* MgBeSe₂ [Cm, monoclinic], neutral magnesium vacancy (site 2 of 2), 48-atom supercell: r2SCAN net μ_spin per cell 2 μ_B, maximum local spin moment 0.266 μ_B
* KAgReBr₅Cl [P1, triclinic]: MACE-MPA-0 (machine-learned potential) average volume per atom 35.1 Å3/atom
* CrSeBr [P3m1], sheet, 3 layers: LDA cleaving energy 0.18 J/m^2
* BiSb₃S₂Te₄ [Pm, monoclinic]: LDA (remark: doubtful: it includes the strain energy of another functional's geometry) formation energy per atom -0.19 eV/atom
* CaRhN [P4/mmm, tetragonal], chlorine incorporated on the nitrogen sublattice, 1 out of 8: HSE06 substitutional energy 0.57 eV
* Ga6NP2As3 [C2], neutral As-on-P antisite (site 2 of 2), 36-atom cell: PBEsol average outward breathing displacement of the defect's nearest neighbours 0.059 Å, maximum host-atom displacement 0.063 Å
* ZrTiS4, sheet: r2SCAN a 3.564 Å, b lattice parameter 6.175 Å, thickness t measured between outermost atomic centres 2.878 Å
* ScBi₃Se₆ [P2₁/m, monoclinic]: SOGGA orientationally averaged effective hole mass (harmonic average) 0.855 m0